Calculated properties

Q: What does r²SCAN give for ordered YPd₂Sn₀.₅Ge₁.₅ in P4̄m2 (remark: metallic, and in good metals electrons carry most of the heat)?
A: The bulk over shear modulus is 3.78, the longitudinal sound speed is 4.41 km/s, the transverse sound speed is 1.95 km/s, the mean sound speed is 2.20 km/s, the Debye temperature is 245 K and the minimum lattice thermal conductivity is 0.65 W/(m K).